First-principles data

HCOOH* dissociation into HCO* and OH* on Ru(10-15) with 5.9 preadsorbed C2H5 per nm², A = 1.35 nm² by harmonic transition-state theory on rev-vdW-DF2 (remark: this method missed its lab check on clean surfaces' barriers; the layer has a lower arrangement that the search missed; the barrier may be too high, as the path starts above the reactants' lowest state; the layer rearranges into a higher form than its reference, and a lower one may exist; the search may have missed a lower arrangement of the layer; any barrier to entering the layer is left out) → base-10 logarithm of the reaction probability per incident gas molecule at 300 °C, if not blocked by the layer -7.0
formation of CH2CH2I* and H* from CH3CH2I* on the Ir(111) slab with Cp preadsorbed at a surface density of 1.9 nm⁻², A = 1.61 nm² by harmonic transition-state theory on r²SCAN+rVV10//rev-vdW-DF2 (remark: the same calculation in rev-vdW-DF2 missed its lab check on clean surfaces' barriers; the layer has a lower arrangement that the search missed; any barrier to entering the layer is left out; further bonds break past the saddle) → base-10 logarithm of the reaction probability per incident gas molecule at 300 °C, if not blocked by the layer 0.0
dissociation of adsorbed NH3 into adsorbed NH2 and H on the Rh(211) surface precovered with 1.7 MeCp ligands per nm², A = 1.78 nm² by harmonic transition-state theory on RPBE//rev-vdW-DF2 (remark: the layer has a lower arrangement that the search missed; any barrier to entering the layer is left out) → base-10 logarithm of the reaction probability per incident gas molecule at 300 °C, if not blocked by the layer -9.5
the reaction MoCl4* → MoCl3* + Cl* on Mo(321) precovered with 5.4 Si per nm², 1.11 nm² cell by harmonic transition-state theory on RPBE//rev-vdW-DF2 (remark: may be too fast, as any rise to the separated fragments isn't counted) → reactive sticking coefficient at 300 °C (log10) 0.0
reaction CH4* → CH3* + H* on Si-terminated MnP-type RhSi(011) (axes b < a < c) precovered with 8.8 CH3 per nm², A = 1.58 nm² by harmonic transition-state theory on rev-vdW-DF2 (remark: this method missed its lab check on clean surfaces' barriers; the layer has a lower arrangement that the search missed; the barrier may be too high, as the path starts above the reactants' lowest state; counts from the reactant's rearranged layer; the top may be too high, as its layer is in a higher form than the reactant's; the search may have missed a lower arrangement of the layer; the barrier may be too low, as DFT didn't follow the whole path) → base-10 logarithm of the reaction probability per incident gas molecule at 300 °C, if not blocked by the layer -18.0
the reaction Al(CH3)2Cl* → Al(CH3)2* + Cl* on Al-terminated θ-CuAl2(001) precovered with 6.8 I per nm², 1.46 nm² cell by harmonic transition-state theory on optB88-vdW//rev-vdW-DF2 (remark: the same calculation in rev-vdW-DF2 missed its lab check on clean surfaces' barriers; the saddle has no imaginary mode on a rigid slab; the surface itself rearranges; any barrier to entering the layer is left out; may be too fast, as any rise to the separated fragments isn't counted) → base-10 logarithm of the reaction probability per incident gas molecule at 300 °C, if not blocked by the layer -6.0
reaction CoCp(CO)2* → Co(CO)2* + (Cp)* on Si-terminated CoSi2(111) precovered with 6.1 Co per nm², A = 1.49 nm² by harmonic transition-state theory on RPBE//rev-vdW-DF2 (remark: may be too fast, as any rise to the separated fragments isn't counted; DFT didn't follow the whole path) → reactive sticking coefficient at 300 °C (log10) -0.1
reaction Sc(Me-amd)Cp2* → Sc(CH3NC(CH3)NCH2)Cp2* + H* on Al/Sc-terminated Al3Sc(111) precovered with 10.3 Sc per nm², 2.03 nm² cell, Me-amd: N,N'-dimethylacetamidinate by harmonic transition-state theory on r²SCAN+rVV10//rev-vdW-DF2 (remark: the same calculation in rev-vdW-DF2 missed its lab check on clean surfaces' barriers; may be too fast, as any rise to the separated fragments isn't counted; further bonds break past the saddle) → reactive sticking coefficient at 300 °C (log10) 0.0
reaction TiCpCl3* → TiCpCl2* + Cl* on Si-terminated C54-TiSi2(111) precovered with 3.3 (Cp) per nm², A = 1.82 nm² by harmonic transition-state theory on RPBE//rev-vdW-DF2 (remark: only an estimate, as no saddle converged; may be too fast, as any rise to the separated fragments isn't counted) → base-10 logarithm of the reaction probability per incident gas molecule at 300 °C, if not blocked by the layer -16.3
AlH(CH3)2* dissociation to AlH(CH3)* + CH3* on Ni-precovered NiAl(110) (Al/Ni termination, 22.4 Ni adatoms nm⁻²), A = 0.94 nm² by harmonic transition-state theory on RPBE//rev-vdW-DF2 (remark: the surface itself rearranges) → reactive sticking coefficient at 300 °C (log10) 0.0
reaction Pt(CH3)3(Cp)* → Pt(CH3)3* + (Cp)* on Si-terminated PtSi(011) (axes b < a < c) precovered with 15.8 Si per nm², A = 1.58 nm² by harmonic transition-state theory on RPBE//rev-vdW-DF2 (remark: the search may have missed a lower arrangement of the layer; DFT didn't follow the whole path; may be too fast, as any rise to the separated fragments isn't counted) → reactive sticking coefficient at 300 °C (log10) -16.5
the reaction RuCl4* → RuCl3* + Cl* on Al-terminated RuAl(100) precovered with 4.7 C2H5 per nm², 1.07 nm² cell by harmonic transition-state theory on RPBE//rev-vdW-DF2 (remark: the barrier may be too high, as the path starts above the reactants' lowest state; the layer rearranges into a higher form than its reference, and a lower one may exist; may be too fast, as any rise to the separated fragments isn't counted) → base-10 logarithm of the reaction probability per incident gas molecule at 300 °C, if not blocked by the layer 0.0
reaction Si2H6* → 2 SiH3* on Si-terminated NbSi2(10-12) precovered with 7.8 CH3O per nm², A = 1.53 nm² by harmonic transition-state theory on r²SCAN+rVV10//rev-vdW-DF2 (remark: the same calculation in rev-vdW-DF2 missed its lab check on clean surfaces' barriers; the surface itself rearranges; the barrier may be too low, as DFT didn't follow the whole path) → base-10 logarithm of the reaction probability per incident gas molecule at 300 °C, if not blocked by the layer -28.0
Al(CH3)2Cl(ads) → Al(CH3)Cl(ads) + CH3(ads) on Al3Ti(110) (Al termination, I precoverage 6.4 nm⁻²), A = 1.4 nm² by harmonic transition-state theory on rev-vdW-DF2 (remark: this method missed its lab check on clean surfaces' barriers; the layer has a lower arrangement that the search missed; the barrier may be too high, as the path starts above the reactants' lowest state; the surface itself rearranges; counts from the reactant's rearranged layer; the top may be too high, as its layer is in a higher form than the reactant's; DFT didn't follow the whole path; may be too fast, as any rise to the separated fragments isn't counted) → base-10 logarithm of the reaction probability per incident gas molecule at 300 °C, if not blocked by the layer -18.7
reaction Mo(C6H6)2* → Mo(cyclo[CCHCHCHCHCH])(C6H6)* + H* on Si-terminated Mo3Si(110) by harmonic transition-state theory on optB88-vdW//rev-vdW-DF2 (remark: the same calculation in rev-vdW-DF2 missed its lab check on barriers; the barrier may be too low, as DFT didn't follow the whole path) → reactive sticking coefficient at 300 °C (log10) -0.6
WO2Cl2* → WO2Cl* + Cl* on H-precovered, Si-terminated tetragonal WSi2(112) (7.2 H/nm²), A = 1.24 nm² by harmonic transition-state theory on optB88-vdW//rev-vdW-DF2 (remark: the same calculation in rev-vdW-DF2 missed its lab check on clean surfaces' barriers; the saddle has no imaginary mode on a rigid slab; the layer rearranges into a higher form than its reference, and a lower one may exist; may be too fast, as any rise to the separated fragments isn't counted) → base-10 logarithm of the reaction probability per incident gas molecule at 300 °C, if not blocked by the layer 0.0
reaction Co(Me-amd)2* → Co(CH3NC(CH3)NCH2)(Me-amd)* + H* on Co/Si-terminated CoSi(100) precovered with 10.2 H per nm², 1.56 nm² cell, Me-amd: N,N'-dimethylacetamidinate by harmonic transition-state theory on optB88-vdW//rev-vdW-DF2 (remark: the same calculation in rev-vdW-DF2 missed its lab check on clean surfaces' barriers; the barrier may be far too high, as the path may not begin at the reactant's lowest pose; any barrier to entering the layer is left out; may be too fast, as any rise to the separated fragments isn't counted) → base-10 logarithm of the reaction probability per incident gas molecule at 300 °C, if not blocked by the layer -0.9
the reaction Ni(dmap)2* → Ni(CH3N(CH3)CH2C(CH3)O)(dmap)* + H* on Ni/Si-terminated NiSi(111) precovered with 3.9 CH3 per nm², 1.54 nm² cell, dmap: 1-dimethylamino-2-propoxide by harmonic transition-state theory on rev-vdW-DF2 (remark: this method missed its lab check on clean surfaces' barriers; the barrier may be far too high, as the path may not begin at the reactant's lowest pose; the layer rearranges into a higher form than its reference, and a lower one may exist; may be too fast, as any rise to the separated fragments isn't counted) → base-10 logarithm of the reaction probability per incident gas molecule at 300 °C, if not blocked by the layer -8.1